Calculated properties

formula; space group; functional; calculated excess of the optical onset over the energy gap [eV]; optical absorption edge at 10 μm⁻¹ (direct transitions only) [eV]; linear absorption coefficient (direct transitions, 589 nm) [per μm]; ideal PCE at 0.5 μm absorber thickness (direct transitions only) [%]
trigonal Zn4CoO5; P3m1, trigonal; r2SCAN+U shifted to the HSE06 gap; 0.43; 3.49; 0.13; 14.1
orthorhombic CuHgSBr; Pmma, orthorhombic; r2SCAN+rVV10 shifted to the HSE06 gap; 0.22; 2.79; 0.72; 18.4
monoclinic Na2MnHfTe4; P2/m, monoclinic; r2SCAN+rVV10 shifted to the HSE06 gap; 0.05; 1.71; 19; 20.9
triclinic Tl2BaWF8; P-1, triclinic; r2SCAN+U shifted to the HSE06 gap; 0.04; 4.62; 0.00; 6.5